Relaxed structures from a DFT study of Pt(CH2CHCH2)2 adsorbed on Si-terminated PtSi(011) (axes b < a < c) precovered with 3.8 CH3 per nm²

They can include metastable forms and reference structures, such as a clean host or a free molecule. Learned potentials proposed many of the starting structures, and made any amorphous part.

A slab (C12H28Pt49Si48), relaxed in rev-vdW-DF2 with the first 48 atoms held:
137
Lattice="13.2958 0 0 -5.9615 11.8844 0 0 0 25" pbc="T T F"
Si 6.135 1.099 6
Si 12.101 1.52 6
Si 1.321 4.07 6
Si 7.286 4.491 6
Si -3.494 7.041 6
Si 2.472 7.462 6
Si 4.988 10.012 6
Si -2.342 10.433 6
Pt 3.877 0.831 6.859
Pt 8.06 2.352 6.859
Pt -0.938 3.802 6.859
Pt 3.245 5.323 6.859
Pt 7.544 6.773 6.859
Pt -1.569 8.294 6.859
Pt 2.729 9.744 6.859
Pt 6.912 11.265 6.859
Pt 10.164 0.376 7.21
Pt 1.167 1.826 7.21
Pt 5.35 3.347 7.21
Pt 9.648 4.797 7.21
Pt 0.535 6.318 7.21
Pt 4.834 7.768 7.21
Pt -4.279 9.289 7.21
Pt 0.019 10.739 7.21
Si 7.906 0.108 8.069
Si 10.422 2.658 8.069
Si 3.091 3.079 8.069
Si 5.607 5.629 8.069
Si -1.723 6.051 8.069
Si 0.793 8.601 8.069
Si 6.758 9.022 8.069
Si -4.021 11.572 8.069
Si 4.608 0.151 9.099
Si 7.124 2.701 9.099
Si -0.206 3.122 9.099
Si 2.31 5.672 9.099
Si 8.275 6.093 9.099
Si -2.505 8.643 9.099
Si 3.461 9.065 9.099
Si 5.977 11.615 9.099
Pt 0.567 0.984 9.958
Pt 4.866 2.433 9.958
Pt 9.049 3.955 9.958
Pt 0.051 5.405 9.958
Pt 4.234 6.926 9.958
Pt 8.533 8.376 9.958
Pt -0.58 9.897 9.958
Pt 3.719 11.347 9.958
Pt 6.928 0.48 10.252
Pt 11.177 1.961 10.264
Pt 2.149 3.428 10.266
Pt 6.359 4.92 10.259
Pt -2.695 6.42 10.267
Pt 1.544 7.903 10.252
Pt 5.795 9.369 10.268
Pt -3.257 10.869 10.261
Si 8.932 1.643 11.066
Si -1.968 4.275 11.077
Si 4.139 4.604 11.121
Si 6.514 7.215 11.104
Si -0.709 7.603 11.088
Si 1.69 10.222 11.059
Si 7.782 10.568 11.054
Si 2.886 1.274 11.17
Si -0.461 1.219 12.257
Si 5.471 1.647 12.336
Si 8.042 4.168 12.292
Si 0.677 4.612 12.284
Si 3.213 7.155 12.251
Si 9.157 7.551 12.297
Si -1.631 10.137 12.321
Si 4.336 10.541 12.291
Pt 10.5 0.964 13.043
Pt 1.515 2.432 13.024
Pt 0.853 6.925 13.002
Pt -3.982 9.891 13.001
Pt 0.366 11.31 13.018
Pt 7.809 1.863 13.139
Pt 5.708 3.947 13.095
Pt 10.024 5.368 13.062
Pt 5.163 8.345 13.091
Pt 2.392 9.318 13.124
Pt 6.638 10.811 13.125
Pt -1.263 3.381 13.159
Pt 2.976 4.913 13.173
Pt 7.219 6.344 13.197
Pt -1.839 7.838 13.182
Pt 3.557 0.448 13.443
Si 1.212 0.216 14.089
Si 9.767 3.107 14.106
Si -1.015 5.69 14.122
Si 7.416 8.671 14.065
Si 0.144 9.049 14.12
Si 2.638 11.613 14.107
Si 3.736 2.812 14.159
Si 4.902 6.122 14.213
H -2.06 10.59 15.515
C -2.005 11.683 15.482
H 4.967 0.13 15.754
Pt 6.428 5.258 15.813
H 8.93 6.578 15.803
C 0.692 0.421 15.897
H 12.918 0.677 15.911
C 9.348 3.308 15.933
C -0.585 5.427 15.947
C 7.659 8.376 15.922
C 3.968 3.057 16.029
H 8.366 3.821 15.993
H 0.49 5.209 16.033
C 0.062 9.077 16.015
C 2.961 11.375 15.963
H 6.102 2.526 16.11
H 3.233 0.207 16.197
C 8.001 6.95 16.247
H 2.985 10.306 16.221
H 3.931 11.819 16.229
H 3.331 3.912 16.31
H 8.467 9.036 16.287
H 1.252 1.237 16.377
H 9.267 2.333 16.437
C 5.392 3.301 16.422
H -1.144 4.578 16.366
H 0.805 8.355 16.387
H 6.724 8.683 16.424
H -0.931 8.791 16.388
H 0.307 10.074 16.405
H 10.094 3.928 16.452
H -0.812 6.331 16.532
H -5.122 11.377 16.47
H 2.167 11.864 16.55
H 3.591 2.174 16.572
C 7.511 6.312 17.392
C 5.737 4.103 17.522
H 8.109 5.537 17.878
H 6.809 6.837 18.047
H 6.62 3.861 18.117
H 4.951 4.644 18.056

A slab (C12H28Pt49Si48), relaxed in rev-vdW-DF2 with the first 48 atoms held:
137
Lattice="13.2958 0 0 -5.9615 11.8844 0 0 0 25" pbc="T T F"
Si 6.135 1.099 6
Si 12.101 1.52 6
Si 1.321 4.07 6
Si 7.286 4.491 6
Si -3.494 7.041 6
Si 2.472 7.462 6
Si 4.988 10.012 6
Si -2.342 10.433 6
Pt 3.877 0.831 6.859
Pt 8.06 2.352 6.859
Pt -0.938 3.802 6.859
Pt 3.245 5.323 6.859
Pt 7.544 6.773 6.859
Pt -1.569 8.294 6.859
Pt 2.729 9.744 6.859
Pt 6.912 11.265 6.859
Pt 10.164 0.376 7.21
Pt 1.167 1.826 7.21
Pt 5.35 3.347 7.21
Pt 9.648 4.797 7.21
Pt 0.535 6.318 7.21
Pt 4.834 7.768 7.21
Pt -4.279 9.289 7.21
Pt 0.019 10.739 7.21
Si 7.906 0.108 8.069
Si 10.422 2.658 8.069
Si 3.091 3.079 8.069
Si 5.607 5.629 8.069
Si -1.723 6.051 8.069
Si 0.793 8.601 8.069
Si 6.758 9.022 8.069
Si -4.021 11.572 8.069
Si 4.608 0.151 9.099
Si 7.124 2.701 9.099
Si -0.206 3.122 9.099
Si 2.31 5.672 9.099
Si 8.275 6.093 9.099
Si -2.505 8.643 9.099
Si 3.461 9.065 9.099
Si 5.977 11.615 9.099
Pt 0.567 0.984 9.958
Pt 4.866 2.433 9.958
Pt 9.049 3.955 9.958
Pt 0.051 5.405 9.958
Pt 4.234 6.926 9.958
Pt 8.533 8.376 9.958
Pt -0.58 9.897 9.958
Pt 3.719 11.347 9.958
Pt 6.932 0.475 10.237
Pt 11.179 1.963 10.265
Pt 2.127 3.432 10.264
Pt 6.365 4.936 10.277
Pt -2.677 6.392 10.263
Pt 1.555 7.899 10.272
Pt 5.791 9.385 10.263
Pt -3.268 10.879 10.272
Si 2.852 1.288 11.132
Si 8.917 1.663 11.058
Si 4.115 4.618 11.074
Si 6.513 7.246 11.089
Si -0.687 7.571 11.067
Si 1.711 10.212 11.062
Si 7.785 10.569 11.091
Si -1.947 4.25 11.18
Si -0.493 1.24 12.277
Si 5.474 1.649 12.298
Si 8.006 4.211 12.279
Si 0.635 4.597 12.347
Si 3.198 7.147 12.293
Si 9.15 7.579 12.279
Si -1.577 10.12 12.255
Si 4.328 10.543 12.292
Pt 10.444 0.989 12.994
Pt 1.516 2.392 13.035
Pt 9.989 5.398 13.047
Pt 5.172 8.357 13.049
Pt -3.899 9.873 13.033
Pt 0.408 11.339 12.976
Pt 7.783 1.915 13.139
Pt 5.664 3.959 13.07
Pt 2.968 4.859 13.141
Pt 0.85 6.912 13.079
Pt -1.831 7.822 13.122
Pt 6.626 10.834 13.148
Pt 3.587 0.392 13.241
Pt 7.202 6.386 13.202
Pt 2.383 9.323 13.165
Pt -1.277 3.394 13.441
Si 1.256 0.124 14.089
Si 3.766 2.734 14.134
Si 9.679 3.195 14.114
Si 4.922 6.113 14.125
Si 7.444 8.711 14.086
Si 0.083 9.114 14.064
Si 2.628 11.642 14.093
Si -1.041 5.736 14.208
H 12.399 1.564 15.441
C -0.827 2.661 15.454
H -0.585 11.716 15.54
H 0.2 2.96 15.696
Pt -3.331 10.998 15.749
C 9.181 3.405 15.926
H 8.125 3.715 15.945
C -0.424 9.528 15.865
C 2.971 11.407 15.943
C 4 2.631 16.004
C 4.533 6.35 15.967
C 7.776 8.762 15.97
C -0.724 5.779 16.072
H 3.437 10.426 16.117
C -1.034 10.891 16.098
H 4.965 2.162 16.249
H -1.514 3.061 16.208
H 3.471 6.147 16.173
H 8.634 8.116 16.218
H 7.173 10.864 16.207
H 9.616 0.302 16.31
H 0.138 5.143 16.325
H 4.748 7.39 16.255
H -1.087 8.74 16.254
H 3.183 2.031 16.434
H 3.977 3.639 16.44
H 9.783 4.187 16.411
H -0.498 6.804 16.391
H 0.519 9.467 16.446
H 9.28 2.468 16.493
H 6.877 8.334 16.453
C 7.982 10.168 16.455
H 2.029 11.462 16.512
H -1.599 5.417 16.632
H 5.156 5.676 16.573
C -1.733 11.181 17.273
C -4.472 10.503 17.529
H 4.16 0.323 17.638
H -1.852 10.405 18.031
H -3.969 9.705 18.081
H -4.652 11.421 18.095

A slab (C12H28Pt49Si48), relaxed in rev-vdW-DF2 with the first 48 atoms held:
137
Lattice="13.2958 0 0 -5.9615 11.8844 0 0 0 25" pbc="T T F"
Si 6.135 1.099 6
Si 12.101 1.52 6
Si 1.321 4.07 6
Si 7.286 4.491 6
Si -3.494 7.041 6
Si 2.472 7.462 6
Si 4.988 10.012 6
Si -2.342 10.433 6
Pt 3.877 0.831 6.859
Pt 8.06 2.352 6.859
Pt -0.938 3.802 6.859
Pt 3.245 5.323 6.859
Pt 7.544 6.773 6.859
Pt -1.569 8.294 6.859
Pt 2.729 9.744 6.859
Pt 6.912 11.265 6.859
Pt 10.164 0.376 7.21
Pt 1.167 1.826 7.21
Pt 5.35 3.347 7.21
Pt 9.648 4.797 7.21
Pt 0.535 6.318 7.21
Pt 4.834 7.768 7.21
Pt -4.279 9.289 7.21
Pt 0.019 10.739 7.21
Si 7.906 0.108 8.069
Si 10.422 2.658 8.069
Si 3.091 3.079 8.069
Si 5.607 5.629 8.069
Si -1.723 6.051 8.069
Si 0.793 8.601 8.069
Si 6.758 9.022 8.069
Si -4.021 11.572 8.069
Si 4.608 0.151 9.099
Si 7.124 2.701 9.099
Si -0.206 3.122 9.099
Si 2.31 5.672 9.099
Si 8.275 6.093 9.099
Si -2.505 8.643 9.099
Si 3.461 9.065 9.099
Si 5.977 11.615 9.099
Pt 0.567 0.984 9.958
Pt 4.866 2.433 9.958
Pt 9.049 3.955 9.958
Pt 0.051 5.405 9.958
Pt 4.234 6.926 9.958
Pt 8.533 8.376 9.958
Pt -0.58 9.897 9.958
Pt 3.719 11.347 9.958
Pt 6.927 0.48 10.252
Pt 11.177 1.961 10.264
Pt 2.149 3.428 10.266
Pt 6.359 4.92 10.259
Pt -2.695 6.42 10.267
Pt 1.543 7.903 10.252
Pt 5.795 9.369 10.268
Pt -3.257 10.869 10.261
Si 8.932 1.643 11.066
Si -1.968 4.275 11.077
Si 4.139 4.604 11.121
Si 6.514 7.216 11.104
Si -0.709 7.603 11.089
Si 1.69 10.222 11.059
Si 7.782 10.568 11.054
Si 2.886 1.274 11.17
Si -0.461 1.219 12.257
Si 5.471 1.647 12.336
Si 8.042 4.168 12.292
Si 0.677 4.612 12.284
Si 3.213 7.155 12.251
Si 9.158 7.551 12.297
Si -1.631 10.137 12.322
Si 4.336 10.541 12.291
Pt 10.5 0.964 13.043
Pt 1.515 2.433 13.024
Pt 0.853 6.925 13.002
Pt -3.982 9.891 13.001
Pt 0.365 11.31 13.017
Pt 7.809 1.863 13.138
Pt 5.707 3.947 13.096
Pt 10.024 5.368 13.062
Pt 5.164 8.345 13.091
Pt 2.392 9.318 13.124
Pt 6.638 10.811 13.125
Pt -1.264 3.38 13.159
Pt 2.976 4.913 13.173
Pt 7.219 6.344 13.197
Pt -1.838 7.838 13.183
Pt 3.557 0.449 13.443
Si 1.211 0.217 14.089
Si 9.766 3.107 14.106
Si -1.014 5.69 14.123
Si 7.416 8.671 14.065
Si 0.145 9.049 14.12
Si 2.637 11.613 14.106
Si 3.735 2.812 14.159
Si 4.902 6.122 14.212
H -2.059 10.592 15.516
C -2.005 11.685 15.483
H 4.966 0.134 15.755
Pt 6.427 5.26 15.813
H 8.931 6.578 15.802
C 0.691 0.421 15.897
H 12.917 0.675 15.911
C 9.341 3.305 15.932
C -0.574 5.421 15.944
C 7.66 8.377 15.922
C 3.966 3.059 16.029
H 8.364 3.828 15.988
H 0.483 5.118 16.012
C 0.065 9.083 16.015
C 2.959 11.374 15.962
H 6.1 2.528 16.114
H 3.233 0.208 16.197
C 8.002 6.951 16.247
H 3.005 10.306 16.217
H 3.919 11.838 16.234
H 3.328 3.914 16.309
H 8.468 9.037 16.286
H 1.251 1.238 16.377
H 9.247 2.33 16.433
C 5.39 3.304 16.423
H -1.191 4.625 16.386
H 0.816 8.369 16.389
H 6.726 8.684 16.424
H -0.925 8.789 16.391
H 0.302 10.084 16.401
H 10.09 3.916 16.457
H -0.716 6.348 16.518
H -5.122 11.377 16.47
H 2.154 11.845 16.549
H 3.589 2.176 16.572
C 7.512 6.312 17.392
C 5.733 4.107 17.523
H 8.11 5.537 17.876
H 6.812 6.838 18.048
H 6.615 3.866 18.12
H 4.946 4.649 18.055

A slab (C12H28Pt49Si48), relaxed in rev-vdW-DF2 with the first 48 atoms held:
137
Lattice="13.2958 0 0 -5.9615 11.8844 0 0 0 25" pbc="T T F"
Si 6.135 1.099 6
Si 12.101 1.52 6
Si 1.321 4.07 6
Si 7.286 4.491 6
Si -3.494 7.041 6
Si 2.472 7.462 6
Si 4.988 10.012 6
Si -2.342 10.433 6
Pt 3.877 0.831 6.859
Pt 8.06 2.352 6.859
Pt -0.938 3.802 6.859
Pt 3.245 5.323 6.859
Pt 7.544 6.773 6.859
Pt -1.569 8.294 6.859
Pt 2.729 9.744 6.859
Pt 6.912 11.265 6.859
Pt 10.164 0.376 7.21
Pt 1.167 1.826 7.21
Pt 5.35 3.347 7.21
Pt 9.648 4.797 7.21
Pt 0.535 6.318 7.21
Pt 4.834 7.768 7.21
Pt -4.279 9.289 7.21
Pt 0.019 10.739 7.21
Si 7.906 0.108 8.069
Si 10.422 2.658 8.069
Si 3.091 3.079 8.069
Si 5.607 5.629 8.069
Si -1.723 6.051 8.069
Si 0.793 8.601 8.069
Si 6.758 9.022 8.069
Si -4.021 11.572 8.069
Si 4.608 0.151 9.099
Si 7.124 2.701 9.099
Si -0.206 3.122 9.099
Si 2.31 5.672 9.099
Si 8.275 6.093 9.099
Si -2.505 8.643 9.099
Si 3.461 9.065 9.099
Si 5.977 11.615 9.099
Pt 0.567 0.984 9.958
Pt 4.866 2.433 9.958
Pt 9.049 3.955 9.958
Pt 0.051 5.405 9.958
Pt 4.234 6.926 9.958
Pt 8.533 8.376 9.958
Pt -0.58 9.897 9.958
Pt 3.719 11.347 9.958
Pt 6.928 0.474 10.258
Pt 11.179 1.963 10.26
Pt 2.128 3.43 10.261
Pt 6.364 4.933 10.278
Pt -2.674 6.392 10.269
Pt 1.553 7.898 10.268
Pt 5.792 9.384 10.263
Pt -3.265 10.88 10.254
Si 2.86 1.287 11.134
Si 8.919 1.662 11.059
Si 4.118 4.611 11.076
Si 6.513 7.243 11.091
Si -0.69 7.577 11.078
Si 1.699 10.213 11.066
Si 7.776 10.578 11.087
Si -1.94 4.245 11.178
Si -0.484 1.233 12.278
Si 5.469 1.633 12.298
Si 7.997 4.195 12.279
Si 0.636 4.583 12.347
Si 3.208 7.136 12.291
Si 9.152 7.543 12.267
Si -1.576 10.119 12.272
Si 4.341 10.539 12.286
Pt -3.918 9.835 12.948
Pt 10.453 0.987 12.98
Pt 1.515 2.385 13.032
Pt 9.99 5.382 13.042
Pt 5.186 8.351 13.046
Pt 0.393 11.313 13.046
Pt 7.778 1.896 13.137
Pt 5.658 3.942 13.078
Pt 2.97 4.853 13.14
Pt 0.853 6.893 13.07
Pt -1.827 7.827 13.149
Pt 2.399 9.309 13.143
Pt 7.206 6.372 13.2
Pt 6.636 10.83 13.165
Pt 3.591 0.404 13.254
Pt -1.272 3.388 13.446
Si 1.237 0.11 14.123
Si 9.679 3.176 14.109
Si 4.927 6.108 14.125
Si 7.458 8.714 14.094
Si 0.12 9.072 14.087
Si 2.644 11.629 14.089
Si 3.752 2.73 14.156
Si -1.065 5.73 14.214
H -0.75 1.564 15.415
C -0.811 2.66 15.455
Pt -3.211 10.926 15.515
H 0.162 3.072 15.754
C 9.167 3.371 15.92
H 8.108 3.668 15.931
C 3.071 11.431 15.93
H 5.409 0.092 15.999
C 3.882 2.7 16.039
C 4.536 6.379 15.958
C 7.682 8.749 16.014
C 0.045 9.27 15.993
C -0.895 5.797 16.099
H 3.453 6.509 16.104
H 9.887 0.193 16.178
H 11.724 2.948 16.19
H 1.008 9.771 16.192
H 3.353 10.391 16.154
H 5.047 7.287 16.311
H 3.159 1.97 16.434
H 4.894 2.426 16.374
H 3.635 3.696 16.432
H 9.754 4.157 16.417
H 0.149 5.645 16.413
H 7.501 7.715 16.357
H 0.136 8.252 16.395
H 6.844 9.374 16.365
H 9.273 2.429 16.478
H -1.238 6.779 16.453
H -1.514 5.027 16.577
H 4.881 5.523 16.556
H -3.526 8.471 16.597
C -4.319 9.228 16.579
C -1.218 11.379 16.628
H 2.214 11.718 16.56
C -1.048 10.015 16.681
H 4.223 0.025 17.427
H -1.62 9.446 17.421
C -4.186 10.363 17.395
H -5.069 10.975 17.597
H -3.411 10.404 18.165

A slab (C6H18Pt48Si48), relaxed in rev-vdW-DF2 with the first 48 atoms held:
120
Lattice="13.2958 0 0 -5.9615 11.8844 0 0 0 25" pbc="T T F"
Si 6.135 1.099 6
Si 12.101 1.52 6
Si 1.321 4.07 6
Si 7.286 4.491 6
Si -3.494 7.041 6
Si 2.472 7.462 6
Si 4.988 10.012 6
Si -2.342 10.433 6
Pt 3.877 0.831 6.859
Pt 8.06 2.352 6.859
Pt -0.938 3.802 6.859
Pt 3.245 5.323 6.859
Pt 7.544 6.773 6.859
Pt -1.569 8.294 6.859
Pt 2.729 9.744 6.859
Pt 6.912 11.265 6.859
Pt 10.164 0.376 7.21
Pt 1.167 1.826 7.21
Pt 5.35 3.347 7.21
Pt 9.648 4.797 7.21
Pt 0.535 6.318 7.21
Pt 4.834 7.768 7.21
Pt -4.279 9.289 7.21
Pt 0.019 10.739 7.21
Si 7.906 0.108 8.069
Si 10.422 2.658 8.069
Si 3.091 3.079 8.069
Si 5.607 5.629 8.069
Si -1.723 6.051 8.069
Si 0.793 8.601 8.069
Si 6.758 9.022 8.069
Si -4.021 11.572 8.069
Si 4.608 0.151 9.099
Si 7.124 2.701 9.099
Si -0.206 3.122 9.099
Si 2.31 5.672 9.099
Si 8.275 6.093 9.099
Si -2.505 8.643 9.099
Si 3.461 9.065 9.099
Si 5.977 11.615 9.099
Pt 0.567 0.984 9.958
Pt 4.866 2.433 9.958
Pt 9.049 3.955 9.958
Pt 0.051 5.405 9.958
Pt 4.234 6.926 9.958
Pt 8.533 8.376 9.958
Pt -0.58 9.897 9.958
Pt 3.719 11.347 9.958
Pt 2.124 3.451 10.249
Pt 6.936 0.474 10.256
Pt 11.182 1.964 10.27
Pt 6.37 4.931 10.271
Pt -2.671 6.395 10.265
Pt 1.548 7.905 10.253
Pt 5.801 9.385 10.256
Pt -3.274 10.879 10.256
Si 2.837 1.3 11.079
Si 8.922 1.662 11.069
Si 4.126 4.615 11.074
Si 6.519 7.243 11.116
Si -0.689 7.58 11.096
Si 1.682 10.214 11.086
Si 7.786 10.557 11.123
Si -1.934 4.249 11.18
Si -0.476 1.221 12.294
Si 5.513 1.639 12.297
Si 8.024 4.211 12.288
Si 0.663 4.583 12.329
Si 3.229 7.136 12.282
Si 9.185 7.572 12.278
Si -1.557 10.112 12.272
Si 4.359 10.549 12.3
Pt 10.467 0.989 13.007
Pt 1.542 2.393 13.004
Pt 10.02 5.39 13.036
Pt 0.888 6.89 13.013
Pt 5.192 8.359 13.031
Pt -3.896 9.879 13.009
Pt 3.576 0.401 13.143
Pt 5.689 3.947 13.074
Pt 2.395 9.312 13.149
Pt 0.394 11.331 13.085
Pt 7.809 1.911 13.158
Pt 3.004 4.847 13.153
Pt 7.231 6.378 13.22
Pt -1.806 7.838 13.174
Pt 6.652 10.804 13.2
Pt -1.239 3.397 13.443
Si 1.296 0.131 14.092
Si 3.793 2.709 14.118
Si 9.72 3.191 14.124
Si 4.951 6.106 14.127
Si 0.126 9.064 14.138
Si 2.642 11.632 14.106
Si -1.013 5.746 14.203
Si 7.477 8.665 14.154
H 12.445 1.627 15.498
C -0.776 2.721 15.469
H 0.254 3.025 15.69
C 9.245 3.405 15.939
C 3.001 11.327 15.932
C 4.052 2.408 15.963
H 8.159 3.571 15.999
C 4.588 6.396 15.954
H 3.949 10.779 16.039
H 4.982 1.843 16.123
C -0.692 5.871 16.059
H 3.574 6.804 16.076
H -1.453 3.159 16.21
H 0.196 5.29 16.347
H -0.527 6.928 16.309
H 3.21 1.824 16.363
H 9.755 4.278 16.371
H 5.315 7.116 16.357
H 2.19 10.729 16.373
H 9.041 0.394 16.476
H 9.5 2.513 16.529
H 4.116 3.362 16.505
H 4.666 5.457 16.522
H -1.554 5.503 16.634
